Relaxed structures from a DFT study of an adatom of Cl on free-standing monolayer 2H-WTe2

They can include metastable forms and reference structures, such as a clean host or a free molecule. Learned potentials proposed many of the starting structures, and made any amorphous part.

A slab (ClTe72W36, charge +2, net moment 1 μB), relaxed in r2SCAN+rVV10:
109
Lattice="21.2283 0 0 -10.6142 18.3843 0 0 0 20" pbc="T T F"
Te 10.618 2.042 7.242
Te 14.148 2.041 7.242
Te -0.008 2.072 7.192
Te 3.547 2.072 7.192
Te -1.778 5.116 7.235
Te 5.317 5.116 7.237
Te 8.847 5.108 7.237
Te 15.921 5.108 7.237
Te 0.003 8.175 7.24
Te 3.536 8.174 7.239
Te 10.616 8.165 7.241
Te 14.152 8.165 7.242
Te -5.302 11.221 7.237
Te -1.768 11.233 7.239
Te 5.306 11.233 7.239
Te 8.841 11.22 7.238
Te -7.057 14.272 7.195
Te 0.002 14.295 7.242
Te 3.536 14.294 7.243
Te 10.594 14.272 7.195
Te -5.277 17.356 7.197
Te -1.759 17.362 7.232
Te 5.296 17.362 7.231
Te 8.814 17.355 7.196
Te 7.07 2.04 7.316
Te 17.696 2.04 7.317
Te 1.769 5.097 7.323
Te 12.383 5.108 7.279
Te -3.536 8.173 7.286
Te 7.074 8.173 7.286
Te 1.769 11.237 7.285
Te 12.383 11.242 7.311
Te -3.548 14.305 7.319
Te 7.085 14.304 7.32
Te 1.768 17.361 7.286
Te -8.846 17.364 7.429
W 10.581 0.013 9.059
W 14.184 0.012 9.059
W 3.749 0.125 9.053
W 21.015 0.125 9.053
W 1.77 2.959 9.059
W 12.384 3.04 9.058
W -1.691 3.098 9.059
W 5.229 3.097 9.059
W 8.889 3.091 9.058
W 15.875 3.092 9.058
W 7.083 6.097 9.059
W 10.586 6.136 9.058
W 14.181 6.135 9.058
W 17.686 6.096 9.059
W -0.059 6.155 9.06
W 3.596 6.155 9.06
W 12.383 9.148 9.059
W -1.734 9.209 9.059
W 1.77 9.163 9.06
W 5.272 9.209 9.059
W 8.877 9.2 9.059
W 15.891 9.202 9.059
W -3.542 12.199 9.06
W 7.08 12.198 9.06
W -7.011 12.295 9.059
W -0.031 12.269 9.06
W 3.569 12.267 9.06
W 10.55 12.297 9.059
W 12.382 15.079 9.053
W 1.769 15.287 9.059
W -5.398 15.369 9.059
W -1.721 15.356 9.06
W 5.257 15.357 9.06
W 8.935 15.368 9.059
W -3.54 18.304 9.059
W 7.078 18.302 9.059
Te -8.846 17.365 10.424
Te 7.072 2.041 10.802
Te 17.694 2.041 10.801
Te 1.769 5.097 10.797
Te 12.383 5.108 10.837
Te -3.536 8.173 10.832
Te 7.074 8.173 10.832
Te 1.769 11.237 10.834
Te 12.383 11.24 10.808
Te -3.548 14.305 10.801
Te 7.085 14.305 10.8
Te 1.768 17.362 10.832
Te 10.619 2.042 10.874
Te 14.148 2.042 10.875
Te -0.01 2.074 10.923
Te 3.548 2.074 10.923
Te -1.779 5.117 10.883
Te 5.318 5.117 10.882
Te 8.848 5.108 10.88
Te 15.92 5.108 10.88
Te 0.003 8.175 10.879
Te 3.536 8.175 10.88
Te 10.616 8.164 10.876
Te 14.151 8.164 10.875
Te -5.302 11.22 10.882
Te -1.768 11.233 10.88
Te 5.306 11.233 10.88
Te 8.84 11.219 10.882
Te -7.055 14.27 10.919
Te 0.002 14.295 10.877
Te 3.536 14.295 10.877
Te 10.593 14.27 10.919
Te -5.274 17.356 10.917
Te -1.758 17.363 10.887
Te 5.295 17.363 10.887
Te 8.812 17.355 10.918
Cl -8.846 17.368 12.808

A slab (ClTe72W36, charge +1), relaxed in r2SCAN+rVV10:
109
Lattice="21.2283 0 0 -10.6142 18.3843 0 0 0 20" pbc="T T F"
Te 10.617 2.044 7.228
Te 14.15 2.044 7.228
Te -0.01 2.071 7.191
Te 3.549 2.072 7.19
Te -1.776 5.117 7.225
Te 5.315 5.117 7.225
Te 8.848 5.108 7.228
Te 15.919 5.108 7.228
Te 0.002 8.173 7.229
Te 3.537 8.173 7.229
Te 10.614 8.167 7.228
Te 14.152 8.167 7.228
Te -5.301 11.223 7.225
Te -1.766 11.234 7.229
Te 5.304 11.234 7.229
Te 8.84 11.223 7.225
Te -7.056 14.275 7.19
Te 0.002 14.296 7.229
Te 3.537 14.296 7.229
Te 10.594 14.275 7.191
Te -5.276 17.357 7.19
Te -1.756 17.364 7.224
Te 5.295 17.364 7.225
Te 8.815 17.357 7.191
Te 7.074 2.041 7.346
Te 17.693 2.041 7.346
Te 12.383 5.107 7.322
Te -3.536 8.171 7.327
Te 7.075 8.171 7.327
Te 1.769 11.235 7.327
Te 12.383 11.238 7.346
Te 1.769 17.361 7.327
Te 1.769 5.098 7.352
Te -3.545 14.303 7.352
Te 7.084 14.303 7.352
Te -8.845 17.363 7.44
W 10.551 0.04 9.061
W 14.216 0.04 9.061
W 3.76 0.128 9.055
W 21.007 0.128 9.056
W 1.769 2.932 9.061
W 12.383 2.992 9.061
W -1.673 3.118 9.061
W 5.211 3.118 9.061
W 8.92 3.107 9.061
W 15.847 3.107 9.061
W 7.079 6.053 9.061
W 17.688 6.053 9.062
W -0.083 6.172 9.062
W 3.622 6.172 9.062
W 10.552 6.164 9.061
W 14.214 6.164 9.061
W 1.769 9.116 9.063
W 12.383 9.105 9.061
W -1.701 9.231 9.062
W 5.24 9.231 9.062
W 8.912 9.227 9.061
W 15.855 9.227 9.061
W -3.541 12.161 9.062
W 7.08 12.161 9.062
W -6.981 12.312 9.061
W -0.065 12.294 9.063
W 3.604 12.294 9.063
W 10.52 12.312 9.061
W 12.383 15.064 9.055
W 1.769 15.242 9.062
W -5.421 15.386 9.061
W -1.689 15.37 9.062
W 5.227 15.37 9.062
W 8.959 15.386 9.061
W -3.539 18.274 9.061
W 7.078 18.274 9.061
Te -8.845 17.363 10.409
Te 7.076 2.042 10.776
Te 17.691 2.042 10.777
Te 1.769 5.098 10.773
Te 12.383 5.106 10.8
Te -3.537 8.171 10.797
Te 7.076 8.171 10.797
Te 1.769 11.235 10.798
Te 12.384 11.236 10.776
Te -3.546 14.303 10.772
Te 7.084 14.303 10.773
Te 1.769 17.362 10.797
Te 10.617 2.044 10.894
Te 14.149 2.045 10.894
Te -0.011 2.074 10.928
Te 3.55 2.073 10.928
Te -1.777 5.117 10.899
Te 5.315 5.117 10.899
Te 8.849 5.108 10.894
Te 15.918 5.108 10.894
Te 0.001 8.173 10.896
Te 3.537 8.173 10.896
Te 10.615 8.167 10.894
Te 14.152 8.167 10.894
Te -5.302 11.223 10.899
Te -1.766 11.234 10.896
Te 5.305 11.234 10.896
Te 8.84 11.222 10.899
Te -7.055 14.273 10.928
Te 0.002 14.297 10.896
Te 3.537 14.296 10.897
Te 10.593 14.273 10.928
Te -5.274 17.357 10.928
Te -1.756 17.364 10.899
Te 5.294 17.364 10.899
Te 8.812 17.357 10.928
Cl -8.843 17.363 12.81

A slab (ClTe72W36, net moment 1 μB), relaxed in r2SCAN+rVV10:
109
Lattice="21.2283 0 0 -10.6142 18.3843 0 0 0 20" pbc="T T F"
Te 0.001 2.05 6.995
Te 3.538 2.05 6.995
Te 7.074 2.038 7.028
Te 10.615 2.04 7.004
Te 14.153 2.04 7.003
Te 17.694 2.038 7.027
Te -1.769 5.111 6.997
Te 1.769 5.102 7.029
Te 5.308 5.111 6.997
Te 8.845 5.104 7
Te 12.384 5.103 7.016
Te 15.922 5.104 7
Te -3.536 8.17 7.016
Te 0.002 8.172 7.001
Te 3.537 8.172 7.001
Te 7.075 8.17 7.016
Te 10.614 8.167 6.998
Te 14.153 8.167 6.998
Te -5.303 11.23 6.998
Te -1.768 11.237 7.003
Te 1.769 11.237 7.02
Te 5.306 11.237 7.003
Te 8.842 11.23 6.998
Te 12.384 11.235 7.021
Te -7.066 14.288 6.987
Te -3.542 14.303 7.033
Te 0 14.301 7.006
Te 3.538 14.3 7.006
Te 7.081 14.303 7.032
Te 10.605 14.288 6.987
Te -5.306 17.365 7.004
Te -1.769 17.364 7.008
Te 1.769 17.362 7.024
Te 5.308 17.364 7.007
Te 8.845 17.364 7.003
Te -8.845 17.364 7.075
W 3.591 0.043 8.823
W 10.603 0.007 8.811
W 14.164 0.007 8.811
W 21.176 0.042 8.822
W 1.77 3.037 8.813
W -1.749 3.08 8.804
W 5.288 3.081 8.805
W 8.859 3.07 8.807
W 12.384 3.05 8.807
W 15.909 3.07 8.807
W -0.017 6.138 8.806
W 3.556 6.138 8.806
W 7.076 6.115 8.803
W 10.604 6.132 8.803
W 14.163 6.132 8.803
W 17.691 6.115 8.803
W -1.757 9.199 8.805
W 1.769 9.181 8.807
W 5.296 9.199 8.805
W 8.857 9.196 8.803
W 12.384 9.173 8.802
W 15.911 9.196 8.803
W -3.54 12.237 8.808
W 7.079 12.236 8.807
W -7.053 12.262 8.804
W -0.011 12.264 8.809
W 3.549 12.264 8.809
W 10.592 12.262 8.804
W 12.383 15.234 8.798
W -5.335 15.334 8.815
W -1.753 15.331 8.813
W 1.77 15.307 8.811
W 5.292 15.33 8.812
W 8.874 15.334 8.815
W -3.541 18.36 8.816
W 7.081 18.36 8.815
Te -8.845 17.37 10.504
Te 7.073 2.046 10.592
Te 10.615 2.044 10.613
Te 14.153 2.044 10.613
Te 17.695 2.046 10.591
Te -0.011 2.066 10.633
Te 3.55 2.067 10.634
Te -1.771 5.112 10.613
Te 1.769 5.108 10.59
Te 5.31 5.112 10.613
Te 8.846 5.108 10.609
Te 12.384 5.107 10.593
Te 15.922 5.107 10.608
Te -3.537 8.169 10.592
Te 0.001 8.172 10.611
Te 3.538 8.172 10.611
Te 7.076 8.17 10.592
Te 10.615 8.168 10.607
Te 14.152 8.168 10.607
Te -5.305 11.226 10.612
Te -1.769 11.234 10.612
Te 1.769 11.235 10.596
Te 5.308 11.234 10.612
Te 8.844 11.226 10.612
Te 12.383 11.231 10.584
Te -7.069 14.28 10.625
Te -3.541 14.298 10.592
Te 0.001 14.298 10.616
Te 3.538 14.298 10.616
Te 7.08 14.298 10.591
Te 10.608 14.28 10.624
Te -5.3 17.36 10.636
Te -1.766 17.364 10.619
Te 1.77 17.363 10.599
Te 5.305 17.364 10.619
Te 8.839 17.359 10.636
Cl -8.845 18.331 13.013

A slab (ClTe72W36, net moment 1 μB), relaxed in r2SCAN+rVV10:
109
Lattice="21.2283 0 0 -10.6142 18.3843 0 0 0 20" pbc="T T F"
Te -0.008 2.038 7.023
Te 3.544 2.038 7.003
Te 7.082 2.041 7.012
Te 10.61 2.04 7.013
Te 14.145 2.037 7.004
Te 17.698 2.039 7.029
Te -1.77 5.095 7.023
Te 1.767 5.113 7.004
Te 5.307 5.107 7.017
Te 8.846 5.108 7.013
Te 12.383 5.107 7.017
Te 15.921 5.114 7.005
Te -3.535 8.166 7.025
Te -0.002 8.166 7.027
Te 3.539 8.176 7.013
Te 7.077 8.173 7.012
Te 10.615 8.173 7.012
Te 14.153 8.176 7.014
Te -5.304 11.234 7.021
Te -1.768 11.236 7.021
Te 1.768 11.234 7.021
Te 5.302 11.233 7.012
Te 8.845 11.238 7.017
Te 12.388 11.234 7.012
Te -7.075 14.303 7.024
Te -3.533 14.296 7.021
Te -0.002 14.296 7.021
Te 3.538 14.302 7.025
Te 7.068 14.299 7.004
Te 10.622 14.299 7.002
Te -8.852 17.369 7.021
Te -5.308 17.362 7.024
Te -1.767 17.361 7.021
Te 1.773 17.361 7.026
Te 5.316 17.369 7.022
Te 8.847 17.375 7.027
W 0.001 0.005 8.836
W 3.529 0.004 8.818
W 7.079 0.004 8.817
W 10.614 0.003 8.818
W 14.163 0.004 8.819
W 17.692 0.001 8.837
W -1.765 3.06 8.838
W 1.778 3.068 8.79
W 5.311 3.055 8.809
W 8.846 3.067 8.815
W 12.381 3.056 8.81
W 15.907 3.07 8.793
W -0.002 6.113 8.819
W 3.531 6.134 8.809
W 7.08 6.132 8.812
W 10.611 6.132 8.813
W 14.158 6.134 8.81
W 17.69 6.116 8.82
W -1.77 9.198 8.822
W 1.773 9.191 8.818
W 5.309 9.193 8.815
W 8.846 9.191 8.812
W 12.382 9.193 8.814
W 15.919 9.19 8.818
W -7.077 12.254 8.817
W -3.537 12.255 8.822
W 0 12.255 8.822
W 3.54 12.254 8.818
W 7.066 12.26 8.809
W 10.623 12.262 8.808
W -5.298 15.317 8.82
W -1.768 15.319 8.822
W 1.763 15.316 8.821
W 5.314 15.329 8.819
W 8.847 15.309 8.791
W 12.375 15.328 8.817
Te 0.014 2.049 10.641
Te 3.531 2.05 10.609
Te 7.077 2.046 10.616
Te 10.614 2.046 10.616
Te 14.158 2.049 10.612
Te 17.675 2.053 10.634
Te -1.769 5.102 10.633
Te 1.772 5.094 10.61
Te 5.305 5.105 10.602
Te 8.845 5.11 10.614
Te 12.385 5.106 10.604
Te 15.916 5.097 10.612
Te -3.539 8.164 10.616
Te 0.002 8.163 10.614
Te 3.542 8.168 10.616
Te 7.079 8.172 10.614
Te 10.613 8.173 10.614
Te 14.15 8.17 10.615
Te -5.309 11.233 10.618
Te -1.769 11.235 10.625
Te 1.772 11.232 10.619
Te 5.31 11.235 10.616
Te 8.845 11.241 10.602
Te 12.381 11.236 10.615
Te -7.08 14.302 10.613
Te -3.535 14.297 10.624
Te -0.001 14.297 10.625
Te 3.543 14.3 10.615
Te 7.086 14.304 10.61
Te 10.606 14.304 10.61
Te 8.849 17.349 10.634
Te -8.845 17.365 10.632
Te -5.309 17.367 10.614
Te -1.768 17.366 10.619
Te 1.773 17.366 10.615
Te 5.309 17.365 10.633
Cl 19.468 1.027 12.998

A slab (ClTe72W36, net moment 1 μB), relaxed in HSE06:
109
Lattice="21.1208 0 0 -10.5604 18.2912 0 0 0 20" pbc="T T F"
Te -0.011 2.026 7.036
Te 3.522 2.026 7.003
Te 7.043 2.029 7.007
Te 10.557 2.029 7.007
Te 14.078 2.026 7.003
Te 17.612 2.026 7.036
Te -1.76 5.066 7.022
Te 1.756 5.086 7.003
Te 5.277 5.08 7.014
Te 8.8 5.08 7.006
Te 12.323 5.079 7.014
Te 15.845 5.086 7.003
Te -3.517 8.124 7.024
Te -0.003 8.124 7.025
Te 3.519 8.134 7.008
Te 7.04 8.13 7.006
Te 10.561 8.13 7.005
Te 14.082 8.134 7.008
Te -5.278 11.179 7.016
Te -1.76 11.18 7.016
Te 1.758 11.179 7.017
Te 5.276 11.177 7.008
Te 8.8 11.181 7.015
Te 12.324 11.177 7.008
Te -7.044 14.232 7.024
Te -3.518 14.225 7.015
Te -0.002 14.225 7.016
Te 3.523 14.232 7.025
Te 7.033 14.228 7.004
Te 10.567 14.228 7.003
Te -8.813 17.282 7.022
Te -5.287 17.275 7.023
Te -1.76 17.273 7.017
Te 1.767 17.275 7.025
Te 5.293 17.282 7.022
Te 8.8 17.287 7.037
W 0.001 -0.001 8.844
W 3.505 0.003 8.816
W 7.041 0.004 8.811
W 10.559 0.004 8.811
W 14.097 0.004 8.817
W 17.599 -0.001 8.844
W -1.76 3.05 8.844
W 5.281 3.037 8.803
W 12.319 3.037 8.803
W 1.772 3.055 8.792
W 8.8 3.05 8.805
W 15.829 3.055 8.791
W -0.005 6.081 8.817
W 3.511 6.104 8.804
W 7.043 6.099 8.803
W 10.557 6.099 8.802
W 14.09 6.104 8.803
W 17.605 6.081 8.816
W 1.764 9.145 8.812
W 5.282 9.145 8.806
W 8.801 9.142 8.803
W 12.319 9.145 8.806
W 15.837 9.145 8.811
W -1.76 9.154 8.816
W -3.519 12.195 8.815
W -0.002 12.195 8.815
W 3.523 12.191 8.812
W 7.03 12.199 8.804
W 10.571 12.199 8.803
W 14.078 12.191 8.811
W -5.273 15.239 8.815
W -1.76 15.241 8.815
W 1.753 15.238 8.816
W 8.801 15.229 8.792
W 5.291 15.255 8.817
W 12.309 15.254 8.816
Te 0.015 2.041 10.639
Te 3.514 2.039 10.606
Te 7.041 2.035 10.606
Te 10.56 2.036 10.606
Te 14.087 2.04 10.606
Te 17.586 2.041 10.639
Te -1.76 5.082 10.634
Te 1.763 5.072 10.607
Te 5.278 5.08 10.592
Te 8.8 5.083 10.602
Te 12.323 5.08 10.591
Te 15.837 5.072 10.606
Te -3.522 8.125 10.605
Te 0.002 8.125 10.606
Te 3.523 8.128 10.606
Te 7.042 8.128 10.602
Te 10.559 8.128 10.602
Te 14.078 8.128 10.606
Te -5.282 11.177 10.608
Te -1.76 11.18 10.615
Te 1.762 11.177 10.609
Te 5.283 11.176 10.607
Te 8.801 11.18 10.592
Te 12.318 11.176 10.606
Te -7.045 14.227 10.605
Te -3.518 14.225 10.615
Te -0.003 14.225 10.616
Te 3.525 14.227 10.606
Te 7.049 14.228 10.606
Te 10.552 14.228 10.607
Te -8.799 17.274 10.634
Te -5.283 17.279 10.605
Te -1.76 17.277 10.608
Te 1.763 17.279 10.605
Te 5.279 17.275 10.635
Te 8.8 17.258 10.639
Cl 19.364 1.015 12.997

A slab (ClTe72W36, net moment 1 μB), relaxed in HSE06:
109
Lattice="21.1208 0 0 -10.5604 18.2912 0 0 0 20" pbc="T T F"
Te 0 2.042 6.987
Te 3.52 2.041 6.987
Te 7.037 2.031 7.024
Te 10.56 2.033 6.994
Te 14.081 2.033 6.993
Te 17.605 2.031 7.024
Te -1.76 5.088 6.988
Te 1.76 5.078 7.025
Te 5.281 5.088 6.989
Te 8.8 5.081 6.991
Te 12.321 5.08 7.011
Te 15.841 5.081 6.99
Te -3.518 8.132 7.011
Te 0.002 8.134 6.991
Te 3.519 8.134 6.991
Te 7.039 8.131 7.011
Te 10.56 8.129 6.988
Te 14.081 8.129 6.988
Te -5.276 11.176 6.988
Te -1.758 11.182 6.993
Te 1.76 11.183 7.014
Te 5.279 11.182 6.993
Te 8.797 11.175 6.988
Te 12.321 11.181 7.017
Te -7.032 14.219 6.98
Te -3.524 14.234 7.027
Te 0 14.231 6.995
Te 3.52 14.231 6.995
Te 7.045 14.234 7.027
Te 10.553 14.219 6.98
Te -5.278 17.28 6.994
Te -1.759 17.279 6.997
Te 1.76 17.278 7.018
Te 5.28 17.278 6.996
Te 8.799 17.28 6.994
Te -8.8 17.278 7.078
W 3.579 0.047 8.814
W 10.546 0.011 8.8
W 14.095 0.011 8.799
W 21.063 0.048 8.815
W 1.76 3.019 8.804
W 12.321 3.034 8.796
W -1.736 3.07 8.796
W 5.256 3.069 8.796
W 8.817 3.06 8.796
W 15.824 3.06 8.796
W -0.02 6.112 8.796
W 3.541 6.112 8.796
W 7.041 6.083 8.793
W 10.547 6.106 8.793
W 14.094 6.106 8.792
W 17.601 6.084 8.793
W 1.761 9.134 8.796
W 12.321 9.126 8.791
W -1.745 9.157 8.794
W 5.266 9.157 8.794
W 8.814 9.154 8.792
W 15.827 9.154 8.792
W -7.014 12.204 8.794
W -3.522 12.174 8.796
W -0.013 12.206 8.797
W 3.534 12.206 8.797
W 7.043 12.174 8.796
W 10.534 12.204 8.794
W 1.76 15.229 8.8
W 12.321 15.156 8.793
W -5.311 15.261 8.804
W -1.741 15.258 8.801
W 5.262 15.258 8.8
W 8.832 15.261 8.804
W -3.522 18.266 8.804
W 7.043 18.266 8.804
Te -8.8 17.286 10.492
Te 7.037 2.038 10.575
Te 10.561 2.037 10.601
Te 14.081 2.037 10.601
Te 17.604 2.038 10.574
Te -0.011 2.06 10.624
Te 3.531 2.059 10.625
Te -1.763 5.09 10.601
Te 1.76 5.085 10.573
Te 5.283 5.09 10.602
Te 8.801 5.084 10.597
Te 12.321 5.084 10.577
Te 15.841 5.085 10.597
Te -3.52 8.131 10.575
Te 0 8.134 10.599
Te 3.52 8.134 10.6
Te 7.04 8.131 10.576
Te 10.561 8.129 10.596
Te 14.081 8.129 10.596
Te -5.277 11.172 10.6
Te -1.759 11.18 10.6
Te 1.76 11.181 10.579
Te 5.28 11.18 10.6
Te 8.798 11.172 10.601
Te 12.321 11.177 10.568
Te -7.031 14.209 10.615
Te -3.522 14.228 10.574
Te 0.001 14.228 10.603
Te 3.52 14.228 10.603
Te 7.043 14.228 10.574
Te 10.552 14.209 10.614
Te -5.268 17.274 10.624
Te -1.756 17.278 10.607
Te 1.76 17.278 10.582
Te 5.276 17.278 10.607
Te 8.789 17.274 10.624
Cl -8.81 18.15 13.02

A slab (ClTe72W36, charge -1), relaxed in r2SCAN+rVV10:
109
Lattice="21.2283 0 0 -10.6142 18.3843 0 0 0 20" pbc="T T F"
Te -0.011 2.036 6.967
Te 3.536 2.035 6.953
Te 7.076 2.038 6.956
Te 10.615 2.038 6.956
Te 14.155 2.036 6.953
Te 17.703 2.036 6.967
Te -1.768 5.091 6.975
Te 1.762 5.11 6.952
Te 5.304 5.105 6.953
Te 8.845 5.104 6.953
Te 12.387 5.105 6.953
Te 15.929 5.109 6.952
Te -3.533 8.169 6.963
Te -0.004 8.169 6.963
Te 3.534 8.173 6.956
Te 7.074 8.172 6.953
Te 10.617 8.172 6.953
Te 14.157 8.173 6.957
Te -5.304 11.237 6.963
Te -1.769 11.236 6.966
Te 1.767 11.237 6.962
Te 5.304 11.238 6.956
Te 8.846 11.239 6.954
Te 12.387 11.238 6.957
Te -7.077 14.305 6.964
Te -3.538 14.299 6.966
Te 0 14.3 6.966
Te 3.539 14.305 6.964
Te 7.071 14.304 6.953
Te 10.62 14.304 6.953
Te -8.86 17.371 6.976
Te -5.312 17.361 6.964
Te -1.769 17.36 6.963
Te 1.775 17.361 6.963
Te 5.322 17.372 6.975
Te 8.846 17.376 6.968
W 1.767 3.064 8.74
W 5.306 3.061 8.75
W 12.386 3.062 8.75
W 15.925 3.063 8.741
W 3.535 6.128 8.749
W 7.075 6.128 8.749
W 10.616 6.127 8.749
W 14.156 6.127 8.75
W 8.846 9.192 8.749
W 8.846 15.322 8.741
W 3.537 0 8.762
W 14.154 0 8.761
W 17.706 0.009 8.784
W 21.213 0.009 8.784
W 19.46 3.047 8.783
W 8.845 3.061 8.752
W -3.537 6.128 8.761
W 0.001 6.128 8.761
W -5.303 9.193 8.758
W -1.769 9.193 8.763
W 1.766 9.193 8.758
W 5.306 9.194 8.752
W 12.385 9.193 8.752
W -7.075 12.258 8.758
W -3.537 12.258 8.763
W 0 12.258 8.763
W 3.537 12.259 8.758
W 7.075 12.259 8.75
W 10.616 12.259 8.75
W -8.846 15.321 8.762
W -5.306 15.32 8.763
W -1.769 15.319 8.763
W 1.769 15.321 8.763
W 5.309 15.321 8.761
W -3.54 18.382 8.758
W 0.002 18.382 8.758
Te 14.162 2.048 10.55
Te 5.305 5.105 10.545
Te 8.845 5.107 10.546
Te 12.386 5.105 10.546
Te 7.077 8.17 10.547
Te 10.614 8.17 10.547
Te 8.845 11.237 10.546
Te 0.011 2.049 10.593
Te 3.529 2.048 10.55
Te 7.073 2.045 10.551
Te 10.618 2.045 10.551
Te 17.681 2.049 10.593
Te -1.768 5.1 10.566
Te 1.769 5.097 10.551
Te 15.923 5.097 10.55
Te -3.538 8.168 10.559
Te 0.001 8.168 10.559
Te 3.538 8.168 10.55
Te 14.153 8.167 10.55
Te -5.309 11.234 10.558
Te -1.769 11.235 10.561
Te 1.771 11.235 10.557
Te 5.31 11.237 10.551
Te 12.38 11.236 10.551
Te -7.08 14.301 10.56
Te -3.539 14.3 10.562
Te 0.001 14.3 10.562
Te 3.542 14.301 10.559
Te 7.085 14.305 10.551
Te 10.605 14.304 10.551
Te -8.852 17.367 10.568
Te -5.31 17.365 10.56
Te -1.769 17.366 10.557
Te 1.773 17.365 10.559
Te 5.314 17.367 10.567
Te 8.846 17.352 10.593
Cl 19.467 1.021 13.048

A slab (ClTe72W36, charge -1), relaxed in r2SCAN+rVV10:
109
Lattice="21.2283 0 0 -10.6142 18.3843 0 0 0 20" pbc="T T F"
Te 0.001 2.031 6.883
Te 3.533 2.039 6.889
Te 7.076 2.041 6.877
Te 10.616 2.042 6.879
Te 14.155 2.041 6.879
Te 17.697 2.039 6.887
Te -1.767 5.101 6.883
Te 1.766 5.099 6.881
Te 5.305 5.104 6.879
Te 8.845 5.107 6.879
Te 12.385 5.107 6.878
Te 15.923 5.106 6.879
Te -3.538 8.169 6.879
Te -0.001 8.167 6.879
Te 3.537 8.167 6.881
Te 7.076 8.172 6.878
Te 10.614 8.174 6.878
Te 14.153 8.174 6.88
Te -5.308 11.238 6.879
Te -1.769 11.233 6.879
Te 1.769 11.233 6.877
Te 5.307 11.236 6.879
Te 8.844 11.24 6.878
Te 12.382 11.242 6.879
Te -7.078 14.307 6.881
Te -3.539 14.299 6.878
Te 0.001 14.298 6.878
Te 3.54 14.299 6.878
Te 7.081 14.306 6.882
Te 10.614 14.311 6.888
Te -8.854 17.371 6.879
Te -5.312 17.364 6.883
Te -1.769 17.362 6.88
Te 1.772 17.362 6.878
Te 5.314 17.363 6.881
Te 8.857 17.372 6.882
W 0.005 0 8.703
W 7.077 0.001 8.677
W 14.155 -0.001 8.677
W -1.756 3.059 8.68
W 1.756 3.062 8.681
W 5.312 3.063 8.676
W 8.845 3.062 8.675
W 12.385 3.064 8.675
W 15.921 3.064 8.677
W -3.538 6.129 8.678
W 0.002 6.127 8.678
W 3.535 6.123 8.677
W 7.074 6.129 8.675
W 10.615 6.13 8.675
W 14.153 6.129 8.676
W -5.305 9.194 8.676
W -1.769 9.19 8.676
W 1.767 9.192 8.676
W 5.307 9.192 8.675
W 8.844 9.195 8.675
W 12.382 9.197 8.675
W -7.077 12.261 8.677
W -3.537 12.258 8.676
W 0.002 12.255 8.675
W 3.536 12.256 8.675
W 7.075 12.259 8.676
W 10.612 12.259 8.676
W -8.839 15.338 8.678
W -5.304 15.319 8.678
W -1.769 15.318 8.676
W 1.769 15.319 8.675
W 5.306 15.32 8.677
W 8.841 15.337 8.68
W -7.088 18.373 8.681
W 0.002 18.382 8.676
W 7.087 18.375 8.679
Te 0.001 2.033 10.514
Te 3.532 2.038 10.476
Te 7.076 2.041 10.477
Te 10.616 2.042 10.473
Te 14.156 2.042 10.475
Te 17.698 2.038 10.477
Te -1.766 5.1 10.477
Te 1.766 5.1 10.48
Te 5.306 5.103 10.475
Te 8.845 5.107 10.471
Te 12.384 5.108 10.473
Te 15.922 5.105 10.475
Te -3.538 8.17 10.476
Te 0 8.168 10.475
Te 3.537 8.168 10.472
Te 7.076 8.172 10.473
Te 10.614 8.174 10.473
Te 14.152 8.174 10.472
Te -5.308 11.238 10.474
Te -1.769 11.234 10.473
Te 1.769 11.233 10.474
Te 5.307 11.236 10.473
Te 8.845 11.24 10.474
Te 12.381 11.242 10.474
Te -7.079 14.308 10.477
Te -3.538 14.299 10.476
Te 0.001 14.297 10.473
Te 3.539 14.299 10.474
Te 7.08 14.306 10.477
Te 10.615 14.311 10.475
Te -8.852 17.369 10.517
Te -5.313 17.363 10.476
Te -1.769 17.362 10.473
Te 1.772 17.362 10.474
Te 5.315 17.362 10.477
Te 8.856 17.371 10.513
Cl -10.587 18.37 13.123
